Simulation summary

Q: What does PBEsol+D3 give for the (11-20) surface plane of BiSb (No. 160) (6.7 Å thick layer) (remark: doubtful: it includes the strain energy of another functional's geometry)?
A: The surface energy σ is 0.73 J/m^2.

Q: What does DFT (r2SCAN) give for the (100) surface of Sr4PdPb (Pmn21) (10.7 Å film) (remark: doubtful: it includes the strain energy of another functional's geometry)?
A: The surface energy σ is 0.47 J/m^2.